{"formula": "amorphous gallium-zinc oxide (1:1 Ga:Zn)", "case": "Ga atom (bonded to 4 O at 1.84 to 1.98 Å), defect-free, quenched sample 2", "xc": "r²SCAN with semicore states", "remark": "such values missed their lab check; a learned potential made the glass", "gallium-71 quadrupolar coupling C_Q [MHz]": 26.3}
{"formula": "intergranular diffusion of P along the Σ5 (310)[001] symmetrical tilt boundary in fcc Cu", "xc": "PBEsol", "remark": "the same calculation in r2SCAN missed its lab check; may depend on the cell's width", "barrier to phosphorus migration by an interstitial or interstitialcy mechanism along [1-30] [eV]": 1.45}
{"formula": "wurtzite AlN co-doped with Mg (25% of cation sites) and Ta (12.5% of cation sites)", "case": "(0001) film at +1% biaxial strain, one quasi-random Al30Mg12Ta6N48 cell, lowest unconstrained path found for polarization reversal in 48 formula units", "xc": "HSE06 on r²SCAN+rVV10 geometries", "calculated band-gap energy (at the transition state) [eV]": 2.85}
{"formula": "baddeleyite (O2Zr)", "case": "oxygen vacancies, fourfold O site, charge +2, no free-carrier scattering, 1e20 defects/cm³, averaged over directions", "xc": "HSE06 (partly with r²SCAN force constants) + T-matrix and Boltzmann transport", "remark": "the same calculation in r2SCAN missed its lab check on dopants that give free carriers; the defect's scattering is probably a little low; the host's anharmonic force constants fit less well than usual; a lower structure may have been missed; this charge state may not be the stable one", "drop in κ_lat at T = 300 K [%]": 15, "thermal resistivity increment ΔW (300 K) [m K/kW]": 16}